Computed values

atomic Cl adsorbed on Cu(100), with half a layer of Cl in fourfold hollows (c(2×2)) (surface coverage 0.99 /nm²) was studied in RPBE, where its shortest Cl(adsorbate)-Cu(surface) bond length equals 2.41 Å.